DFT results

Task: estimate the r²SCAN+rVV10 result for Na2Sr3LaCuZn4Si5 (R3m).
Answer: flatness of the crystal's equilibrium form 4.57, percentage area of the main crystallographic form in the equilibrium habit 71 %, mean surface energy of the equilibrium morphology 0.48 J m-2 and formation energy E_f of 5 nm NPs -0.304 eV atom⁻¹

Q: What does r2SCAN give for the CoGa2La3(1 0 2) surface (P4/mmm)?
A: The work function is 2.46 eV.

Q: What does r²SCAN+U give for the (011) surface of VO2(M1) (P21/c) (on: cation)?
A: The E_ads(H2O) on a metal or metalloid ion is -0.84 eV, the E_ads(NH3) on a metal or metalloid ion is -1.07 eV and the ΔΔE_ads(H2O − NH3) at a metal/metalloid ion site is 0.23 eV.

Task: estimate the r2SCAN result for the (101) surface of LiNiBi (Pnma) (remark: on (101), next to Ni).
Answer: transition-state (TS) energy for H2 splitting at the r2SCAN level -0.22 eV and adsorption energy ΔE_ads of H2 dissociated into neighboring fragments, calculated with r2SCAN -0.43 eV

Q: What does r2SCAN give for CsPt5PbTe2 (Cmmm)?
A: The V/N is 24.4 Å3/atom.

Q: What does LDA give for Zr5CN4 (R-3m)?
A: The bulk modulus B is 275 GPa.

Task: estimate the r2SCAN result for Bi9AuNb4W4O36 (Pm).
Answer: net spin moment 0.00 μB/atom

Q: What does r²SCAN+rVV10 give for the F3H3HgO(0001) surface (R-3)?
A: The semilocal IP is 8.26 eV and the E_vac − E_CBM (semilocal DFT) is 5.41 eV.